First-principles data

Within rev-vdW-DF2, PbGe5C2 (space group P3m1) is found to have a density ρ of 6.525 g/cm³, an average nearest-neighbor distance of 2.205 angstrom, a unit-cell parameter a of 3.537 angstrom, a lattice parameter c of 27.92 angstrom and an average distance from the Pb site to its first coordination shell of 2.394 angstrom.
Within DFT-PBEsol, HfO9Pb3Zr2 (space group Cmmm) is found to have a density ρ of 8.828 g/cm³, an average nearest-neighbor distance of 2.181 angstrom, a unit-cell parameter a of 5.839 angstrom, a length of lattice vector b of 17.64 angstrom, a lattice parameter c of 4.114 angstrom and a mean Zr-site bond distance (CN = 6) of 2.073 angstrom.
Within DFT-PBEsol, N4Nb2TaV (space group R-3m) is found to have a density ρ of 9.820 g/cm³, an average nearest-neighbor distance of 2.138 angstrom, a unit-cell parameter a of 3.046 angstrom, a lattice parameter c of 29.92 angstrom and a mean V-site bond distance (CN = 6) of 2.083 angstrom.
PtCoNi6 (space group R-3m) was studied in DFT-PBEsol, where its density ρ equals 11.27 g/cm³, its average nearest-neighbor distance equals 2.375 angstrom, its unit-cell parameter a equals 3.981 angstrom, its lattice parameter c equals 19.52 angstrom and its mean Pt-site bond distance (CN = 8) equals 2.488 angstrom.
Ca2CdSb (space group Amm2) was studied in DFT-PBEsol, where its density ρ equals 4.520 g/cm³, its average nearest-neighbor distance equals 3.089 angstrom, its unit-cell parameter a equals 4.493 angstrom, its length of lattice vector b equals 4.440 angstrom, its lattice parameter c equals 11.58 angstrom and its mean Cd-site bond distance (CN = 9) equals 3.204 angstrom.
Hg2Mn2N (space group Cmmm) was studied in DFT-PBE, where its density ρ equals 9.680 g/cm³, its average nearest-neighbor distance equals 2.339 angstrom, its unit-cell parameter a equals 5.771 angstrom, its length of lattice vector b equals 8.790 angstrom, its lattice parameter c equals 3.552 angstrom and its mean Hg-site bond distance (CN = 2) equals 2.629 angstrom.
Within DFT-PBEsol, NiTe2Zn (space group P-3m1) is found to have a density ρ of 7.840 g/cm³, an average nearest-neighbor distance of 2.657 angstrom, a unit-cell parameter a of 4.219 angstrom, a lattice parameter c of 5.210 angstrom and a mean Zn-site bond distance (CN = 8) of 2.767 angstrom.
Within DFT-PBE, MnCuHg2 (space group P4/mmm) is found to have a density ρ of 12.24 g/cm³, an average nearest-neighbor distance of 2.827 angstrom, a unit-cell parameter a of 3.157 angstrom, a lattice parameter c of 7.073 angstrom and a mean Hg-site bond distance (CN = 12) of 2.951 angstrom.